DFT results

* NbPd6In (P4/mmm, no. 123), (001) face: DFT (r2SCAN) surface energy 1.5 J m-2
* Rb3NbTe2Se2 (Fmm2, no. 42), (331) face: r2SCAN+rVV10 surface energy 0.3 J m-2
* Ti4ZnGa11 (P4mm), (114) surface: DFT (r2SCAN) surface energy 1.1 J m-2
* ordered Hg0.75Cd0.25Te (P-43m, no. 215), (100) face, another cut of the same face: r2SCAN+rVV10 surface energy 0.6 J m-2
* Ti8Sb (I4/mmm, no. 139), (001) face: DFT (r2SCAN) surface energy 1.7 J m-2
* NiPt7 (Fm-3m, no. 225), (111) face: DFT (r2SCAN) surface energy 1.7 J m-2
* Mn2Fe5Al (I4/mmm, no. 139), (116) face: DFT (r2SCAN) surface energy 2.4 J m-2
* B20 ruthenium monosilicide, (321) face: DFT (r2SCAN) (remark: may be polar) surface energy 2.5 J m-2
* Ba7Sr8CuO16 (C2/m, no. 12), (20-3) face: DFT (r2SCAN) surface energy 0.6 J m-2
* KTe2F9 (P-1), (1-11) surface: r2SCAN+rVV10 surface energy 0.3 J m-2
* YNiSb (F-43m, no. 216), (110) face, non-spin-polarized: DFT (r2SCAN) surface energy 1.4 J m-2
* Ta6CN2 (P-31m, no. 162), (2-1-11) face: DFT (r2SCAN) surface energy 3.0 J m-2